Calculated properties

- gas-phase dissociation Zr(MeCp)(OMe) → Zr(MeCp) + OCH3: r2SCAN-D4//ωB97X-D3(BJ) (remark: not checked against measurements; a ground state's spin is unsure) BDE at 0 K 4.97 eV
- gas-phase dissociation i-C3F7OCH3 → i-C3F7 + OCH3, parent molecule: heptafluoroisopropyl methyl ether: ωB97M-V//ωB97X-D3(BJ) (remark: not checked against measurements) BDE at 0 K 3.89 eV
- vapor-phase elimination of atomic O from CrO2Cl to give CrOCl: B2GP-PLYP-D3(BJ)//ωB97X-D3(BJ) (remark: not checked against measurements; spin-contaminated) BDE at 0 K 3.69 eV
- gas-phase dissociation c-C4F8O → C4F7O (SMILES F[C]1OC(F)(F)C(F)(F)C1(F)F) + F, parent molecule: octafluorotetrahydrofuran: ωB97M-V//ωB97X-D3(BJ) (remark: not checked against measurements) BDE at 0 K 5.22 eV
- gas-phase dissociation ScCl2(OEt) → ScCl(OEt) + Cl: ωB97M-V//ωB97X-D3(BJ) (remark: not checked against measurements) BDE at 0 K 5.23 eV
- vapor-phase SnCl3(NSi2H6) splitting into neutral SnCl3 and NSi2H6 fragments: ωB97M-V//ωB97X-D3(BJ) (remark: not checked against measurements) BDE at 0 K 3.32 eV
- the gas-phase dissociation Ni(CO)(PF3) → Ni(PF3) + CO: B2GP-PLYP-D3(BJ)//ωB97X-D3(BJ) (remark: not checked against measurements) BDE at 0 K 2.13 eV
- the gas-phase dissociation TaCl5(NMe3) → TaCl4(NMe3) + Cl: PBE0-D3(BJ)//ωB97X-D3(BJ) (remark: not checked against measurements) BDE at 0 K 3.49 eV
- vapor-phase elimination of atomic O from POF3 to give PF3: ωB97M-V//ωB97X-D3(BJ) (remark: not checked against measurements) BDE at 0 K 5.43 eV
- vapor-phase elimination of atomic Cl from NFCl to give NF: B2GP-PLYP-D3(BJ)//ωB97X-D3(BJ) (remark: not checked against measurements) BDE at 0 K 1.86 eV
- gas-phase dissociation Mo(NtBu)2(OH) → Mo(NtBu)2 + OH: ωB97M-V//ωB97X-D3(BJ) (remark: not checked against measurements; a ground state's spin is unsure) BDE at 0 K 4.83 eV
- gas-phase dissociation AlMe(acac) → AlMe + acac, acac: acetylacetonato: PBE0-D3(BJ)//ωB97X-D3(BJ) (remark: not checked against measurements) BDE at 0 K 4.10 eV
- the gas-phase dissociation SiMe2(SiH3) → SiMe(SiH3) + CH3: ωB97M-V//ωB97X-D3(BJ) (remark: not checked against measurements) BDE at 0 K 2.75 eV
- vapor-phase elimination of atomic F from ReOF2 to give ReOF: B2GP-PLYP-D3(BJ)//ωB97X-D3(BJ) (remark: not checked against measurements) BDE at 0 K 5.49 eV
- gas-phase dissociation GaMe2Cl → GaMe2 + Cl: B2GP-PLYP-D3(BJ)//ωB97X-D3(BJ) (remark: not checked against measurements) BDE at 0 K 4.70 eV
- the gas-phase dissociation CFI2 → CI2 + F: ωB97M-V//ωB97X-D3(BJ) (remark: not checked against measurements) BDE at 0 K 4.38 eV